TaZnTl2 (space group P4/mmm)
functional: optB88-vdW
near-Fermi-level density of states (DOS, window half-width ≈ 0.2 eV): 0.655 states/eV per atom
mean Fermi speed: 4.808 10⁵ m/s

NbW2 (space group Fd-3m)
functional: SCAN
near-Fermi-level density of states (DOS, window half-width ≈ 0.2 eV): 1.056 states/eV per atom

Al1 Pd2 Y1 (space group #194)
functional: HSE06
near-Fermi-level density of states (DOS, window half-width ≈ 0.2 eV): 0.460 states/eV per atom

Ga5 Ni2 Rh1 Ru2 (space group #166), uniaxial strain ∥ [0001]: -0.5%
functional: PBEsol
near-Fermi-level density of states (DOS, window half-width ≈ 0.2 eV): 0.419 states/eV per atom
strain-induced change in total energy: 0.283 meV/atom
applied uniaxial stress (σ > 0 for tension): -1.214 GPa

GeWSSe3 (space group Pm)
functional: rVV10
near-Fermi-level density of states (DOS, window half-width ≈ 0.2 eV): 0.217 states/eV per atom

Al2 Cu2 Ir1 Pt1 Ti2 (space group #115)
functional: LAK
near-Fermi-level density of states (DOS, window half-width ≈ 0.2 eV): 0.591 states/eV per atom

Ag1 Hf1 Zr4 (space group #123)
functional: LDA
near-Fermi-level density of states (DOS, window half-width ≈ 0.2 eV): 0.997 states/eV per atom

Fe1 Ir2 Nb1 (space group #63)
functional: r2SCAN
near-Fermi-level density of states (DOS, window half-width ≈ 0.2 eV): 0.988 states/eV per atom
spin polarization near the Fermi level: -22.08 %
largest local magnetic moment (spin contribution): 2.236 Bohr magnetons

Al4 Ce1 Ga2 Ir1 (space group #123), applied [110]–[001] shear of +6.75%
functional: r2SCAN
near-Fermi-level density of states (DOS, window half-width ≈ 0.2 eV): 0.720 states/eV per atom
strain-induced change in total energy: 17.96 meV/atom
τ: 4.646 GPa

anti-CdI2-type CTa₂, under 2.5 GPa
functional: PBEsol
near-Fermi-level density of states (DOS, window half-width ≈ 0.2 eV): 0.236 states/eV per atom
mean Fermi speed: 4.450 10⁵ m/s

Co3 Ni1 Pt2 (space group #156), constrained to the Ru₃Pt₂Ni lattice
functional: OFR2
near-Fermi-level density of states (DOS, window half-width ≈ 0.2 eV): 0.994 states/eV per atom
spin polarization near the Fermi level: -63.88 %
largest local magnetic moment (spin contribution): 2.063 Bohr magnetons

ScAg4Sn (space group F-43m)
functional: revTPSS
near-Fermi-level density of states (DOS, window half-width ≈ 0.2 eV): 0.662 states/eV per atom

Cd4Pd2GaAl (space group P-6m2), +2.4% biaxial strain in the (0001) plane
functional: HSE06
near-Fermi-level density of states (DOS, window half-width ≈ 0.2 eV): 0.204 states/eV per atom

Fe3Co2Pt (space group P-3m1)
functional: WC
near-Fermi-level density of states (DOS, window half-width ≈ 0.2 eV): 1.176 states/eV per atom
spin polarization near the Fermi level: -74.11 %
largest local magnetic moment (spin contribution): 2.829 Bohr magnetons

C1 Sc4 (space group #64)
functional: WC
near-Fermi-level density of states (DOS, window half-width ≈ 0.2 eV): 1.746 states/eV per atom

Ag3 V1 (space group #139)
functional: r2SCAN
remark: not the ground state
near-Fermi-level density of states (DOS, window half-width ≈ 0.2 eV): 0.754 states/eV per atom
mean Fermi speed: 3.087 10⁵ m/s
spin polarization near the Fermi level: 46.18 %
largest local magnetic moment (spin contribution): 2.864 Bohr magnetons
orbital part of the moment on the most strongly magnetic element: -0.034 Bohr magnetons

UAsSe (space group P4/nmm)
functional: PBEsol+SOC
near-Fermi-level density of states (DOS, window half-width ≈ 0.2 eV): 1.475 states/eV per atom
largest local magnetic moment (spin contribution): 1.642 Bohr magnetons
maximum on-site orbital magnetic moment (absolute value): 2.176 Bohr magnetons
experiment: ordered moment 1.5 μB (ZrSiS type, for U)

In3Lu4Ga (space group P4/mmm)
functional: OFR2
near-Fermi-level density of states (DOS, window half-width ≈ 0.2 eV): 0.678 states/eV per atom

Cd1 N1 Rh1 Sr2 (space group #123), uniaxial strain ∥ [001]: +2%, transverse dimensions constant
functional: r2SCAN
near-Fermi-level density of states (DOS, window half-width ≈ 0.2 eV): 0.387 states/eV per atom
strain-induced change in total energy: 6.524 meV/atom
applied uniaxial stress (σ > 0 for tension): 4.573 GPa

P2 Sc1 Zr1 (space group #166), uniaxial strain ∥ [0001]: +1.2%
functional: optB88-vdW
near-Fermi-level density of states (DOS, window half-width ≈ 0.2 eV): 0.406 states/eV per atom
mean Fermi speed: 5.896 10⁵ m/s

In2 Li3 (space group #166), (0001) in-plane biaxial strain of +1%
functional: LAK
near-Fermi-level density of states (DOS, window half-width ≈ 0.2 eV): 0.196 states/eV per atom

Fe2 Mn1 Ni2 Pd1 (space group #47)
functional: PBEsol
remark: not the ground state; doubtful
near-Fermi-level density of states (DOS, window half-width ≈ 0.2 eV): 1.097 states/eV per atom
largest local magnetic moment (spin contribution): 2.640 Bohr magnetons

Pt2NiAg3 (space group C2/m)
functional: PBEsol
near-Fermi-level density of states (DOS, window half-width ≈ 0.2 eV): 0.616 states/eV per atom
shear modulus (VRH average): 58.91 GPa
E_Hill: 159.9 GPa
Poisson's ratio (Hill): 0.357
polycrystalline longitudinal elastic wave velocity vl: 4.299 km s⁻¹
shear sound speed (polycrystalline): 2.027 km s⁻¹

Ag1 As1 Sr1 (space group #187)
functional: revTPSS
near-Fermi-level density of states (DOS, window half-width ≈ 0.2 eV): 0.194 states/eV per atom
mean Fermi speed: 3.695 10⁵ m/s

In1 Pt7 (space group #225)
functional: LDA
remark: doubtful
near-Fermi-level density of states (DOS, window half-width ≈ 0.2 eV): 1.071 states/eV per atom

Sn1 Zn7 (space group #225)
functional: HSE06
near-Fermi-level density of states (DOS, window half-width ≈ 0.2 eV): 0.212 states/eV per atom

Cr3Fe (space group Cmcm)
functional: MVS
remark: doubtful: the cells may be in different spin or electronic states, so their differences needn't come from the stated change
near-Fermi-level density of states (DOS, window half-width ≈ 0.2 eV): 0.987 states/eV per atom

Co2 Mg1 Si1 (space group #225)
functional: WC
near-Fermi-level density of states (DOS, window half-width ≈ 0.2 eV): 0.559 states/eV per atom
mean Fermi speed: 2.749 10⁵ m/s

La3 Lu1 Pt4 Sn2 (space group #38)
functional: r2SCAN
near-Fermi-level density of states (DOS, window half-width ≈ 0.2 eV): 0.497 states/eV per atom

Fe2 Pt1 (space group #164), under 20 GPa
functional: PBEsol+SOC
near-Fermi-level density of states (DOS, window half-width ≈ 0.2 eV): 1.170 states/eV per atom
largest local magnetic moment (spin contribution): 2.656 Bohr magnetons
maximum on-site orbital magnetic moment (absolute value): 0.090 Bohr magnetons

epsilon-Ti2N (space group P42/mnm), -3% uniaxial strain along [001]
functional: HSE06
near-Fermi-level density of states (DOS, window half-width ≈ 0.2 eV): 0.335 states/eV per atom
strain-induced change in total energy: 16.21 meV/atom
applied uniaxial stress (σ > 0 for tension): -14.77 GPa

Ag2 Ba1 Se4 Tl1 (space group #121)
functional: MS0
near-Fermi-level density of states (DOS, window half-width ≈ 0.2 eV): 0.246 states/eV per atom